Simulation summary

InGaO2 (P3m1) was studied in r²SCAN+D3(BJ), where its mass density equals 6.163 g/cc, its average distance from each atom to its closest neighbor equals 2.022 Å, its lattice parameter along the a axis equals 3.256 Å, its cell length c equals 12.71 Å and its average O-site bond length (3 nearest neighbors) equals 2.022 Å. barium strontium magnesium arsenide (BaSrMgAs2) (Cm, monoclinic) was studied in DFT-r2SCAN, where its mass density equals 4.290 g/cc, its average distance from each atom to its closest neighbor equals 2.888 Å, its lattice parameter along the a axis equals 17.11 Å, its b lattice parameter equals 4.524 Å, its cell length c equals 7.985 Å and its β angle of the conventional unit cell equals 90.60 °. Within DFT-PBEsol, TaPd (Pmma) is found to have a mass density of 15.09 g/cc, an average distance from each atom to its closest neighbor of 2.773 Å, a lattice parameter along the a axis of 4.578 Å, a b lattice parameter of 2.773 Å, a cell length c of 4.983 Å and an average Ta-site bond length (12 nearest neighbors) of 2.824 Å. Within DFT-r2SCAN, Sr4Te3S (Pm-3m) is found to have a mass density of 4.480 g/cc, an average distance from each atom to its closest neighbor of 3.285 Å, a lattice parameter along the a axis of 6.571 Å, a mean bond length at the S site for 6-fold coordination of 3.285 Å and a mean bond length at the Te site for 6-fold coordination of 3.285 Å. Within DFT-r2SCAN, cesium magnesium zinc antimonide (CsMgZn3Sb3) (Pmm2, orthorhombic) is found to have a mass density of 5.154 g/cc, an average distance from each atom to its closest neighbor of 2.880 Å, a lattice parameter along the a axis of 4.462 Å, a b lattice parameter of 4.532 Å, a cell length c of 11.45 Å and a mean distance between the Sb site and its first-shell neighbors of 2.788 Å. Mo2VSi3 (Amm2) was studied in DFT-r2SCAN, where its mass density equals 6.609 g/cc, its average distance from each atom to its closest neighbor equals 2.605 Å, its lattice parameter along the a axis equals 4.491 Å, its b lattice parameter equals 4.537 Å, its cell length c equals 8.066 Å and its average V-site bond length (10 nearest neighbors) equals 2.639 Å. Within DFT-r2SCAN, Ga4C2SSe (I-4, tetragonal) is found to have a mass density of 5.233 g/cc, an average distance from each atom to its closest neighbor of 2.106 Å, a lattice parameter along the a axis of 5.154 Å, a cell length c of 9.890 Å and an average Ga-site bond length (2 nearest neighbors) of 1.987 Å. Within DFT-r2SCAN, Zr4V2C3 (P31m) is found to have a mass density of 6.193 g/cc, an average distance from each atom to its closest neighbor of 2.140 Å, a lattice parameter along the a axis of 5.509 Å, a cell length c of 5.129 Å and an average Zr-site bond length (3 nearest neighbors) of 2.297 Å.